(102) Cd2SeS surface in I-42d by r2SCAN → surface energy σ 0.41 J/m²
CuBe in P213 by anisotropic Eliashberg theory in PBEsol → T_c obtained by solving the anisotropic Eliashberg equations 5.4 K
(210) sodium auride surface in Fm-3m by r2SCAN (remark: perhaps lowered by a distortion) → surface energy σ 0.21 J/m²
Sr2LaAgHf2Zr2O12 in P1 by r2SCAN → shear modulus μ 86 GPa, E 219 GPa
Sr2Ag4Nb3O10 in P-42m by r2SCAN+rVV10 → net magnetization 0.00 Bohr magnetons per atom
NaVTeO6 in Cc, temperature: 300 by Boltzmann equation in PET-MAD, on a structure that the potential relaxed and DFT didn't → direction-averaged lattice thermal conductivity at 300 K from the phonon BTE with a machine-learning interatomic potential 2.02 W/mK, directionally averaged lattice thermal conductivity κ_L of the isotopically pure crystal at 300 K from the phonon BTE with an ML potential 2.02 W/mK, average phonon linewidth-to-frequency ratio at 300 K from the Boltzmann transport equation with a machine-learned interatomic potential 2.86 %, relative coherence contribution to the lattice thermal conductivity at 300 K (BTE, machine-learned potential) 32.79 %, relative weight of the four-phonon channel in the scattering of phonons that carry heat, from MLIP-based Boltzmann transport at 300 K 12.4 %, phonon mean-free-path at a normalised accumulated thermal conductivity of 0.5 at 300 K (Peierls–Boltzmann equation, ML interatomic potential) 11.0 nm
(101) CaCuNiO4 surface in Pnma by r2SCAN → E_vac − E_F 6.00 eV
Sr4La4Al6HfWO24 in C2/m by HSE06 → calculated E_gap 3.60 eV
beryllium tungstate in I41/amd by r2SCAN+U → shear modulus μ 154 GPa, E 392 GPa
Mg3ZnTi4O12 in R3 by r2SCAN → net magnetization 0.00 Bohr magnetons per atom
LaSbSiO6 in P312 by r2SCAN → electronic part of the relative permittivity at the r²SCAN level 3.58
Y2AlTeSeBr3Cl2 in C2 by r2SCAN → B_0 13 GPa
NaAg2 in Fd-3m by r2SCAN → net magnetization 0.00 Bohr magnetons per atom
FeCoB2 in Pmc21 by PBEsol, Reuss's bound at 300 K → B_R (300 K, PBEsol) 304.3 GPa
CaGa2 in P6/mmm by PBEsol → volume 21.3 Å3/atom
CuNbMoTe4 in Pbcm, temperature: 300 by Boltzmann equation in r2SCAN → directionally averaged lattice thermal conductivity κ_L at 300 K from the r2SCAN phonon BTE 8.22 W/mK, 300 K lattice thermal conductivity (LTC) in the lowest-κ direction from r2SCAN Boltzmann transport calculations 4.11 W/mK, lattice thermal conductivity anisotropy ratio κ_max/κ_min at 300 K (BTE, r2SCAN) 2.52, mean relative spectral width of the phonon modes at 300 K from Boltzmann transport theory at the r²SCAN level 0.78 %, fractional contribution of intermode tunnelling to κ_ph at T = 300 K from the phonon Boltzmann equation in r2SCAN 1.43 %